| Crystal | Symmetry | Functional | Refractive indices for light polarised (along a) | Refractive indices for light polarised (along b) | Refractive indices for light polarised (along c) | expt. |
|---|---|---|---|---|---|---|
| SeO₂ | P2₁2₁2₁, orthorhombic | r2SCAN and r2SCAN+rVV10 | 2.073 | 1.824 | 2.113 | SeO2 (P42/mbc): refractive index 1.76 (at 589 nm, in the basal plane), refractive index 1.76 (at 589 nm) |